Calculated properties

Q: What does DD-RSH-CAM give for aluminum at an interstitial site in alpha-germanium telluride (R3m) (remark: a lower state may be missing; the guest may have taken a host atom's site; spin-orbit coupling matters here, and is left out; this method missed its lab check)?
A: The ε(-1/+1) − Ev is 0.15 eV and the Ec − ε(-1/+1) is 0.39 eV.

Task: estimate the r2SCAN with a full core hole result for an O atom (neighbours Ga at 1.81 Å (which has 4 O), Zn at 1.93 Å (4 O), Zn at 1.95 Å (4 O)) in amorphous Ga-Zn oxide (Ga:Zn = 2:1) (defect-free, quenched sample 7, 1 eV broadening, energy scale calibrated to ZnO's measured peak) (remark: not checked against measurements; a learned potential made the glass).
Answer: O K-edge XAS peak cross-section (1st of 2 peaks) 1.01 Mb and O K-edge XAS peak cross-section (peak 2 of 2) 0.40 Mb

Task: estimate the result of a mean-field microkinetic model on rev-vdW-DF2 (worse than guessing on published processes) for thermal ALD of ScSi on Sc/Si-terminated ScSi(010) (axes c < a < b) from Sc(Me-amd)3, then SiHCl3, then H2 (doses: 10 Pa for 2 s then 100 Pa for 10 s then 100 Pa for 10 s, with 5 s purges, Me-amd: N,N'-dimethylacetamidinate) (remark: this model missed its lab check; the model has no silicide that is richer in Si; the model has no sink for the precursor's carbon, so any that stays limits growth; some by-products' volatility is assumed; saturation is unsure, as dense layers rebuild the surface; no growth of ScSi, with solid C favoured; that may be false, as this functional puts deposition too far uphill).
Answer: net areal density of Sc atoms added per cycle at 300 °C 0.00 atoms/nm² and net areal density of Sc atoms added per cycle at 400 °C 0.026 atoms/nm²

Q: What does CCSD(T)//ωB97X-D3(BJ) give for the silylation channel of the gas-phase ReCl₅ + Si₂H₆ reaction leading to Re(SiH₃)Cl₄ + SiH₃Cl (remark: not checked against measurements; strong spin-orbit coupling is left out)?
A: The ΔrH(298 K) is -62.8 kJ mol⁻¹.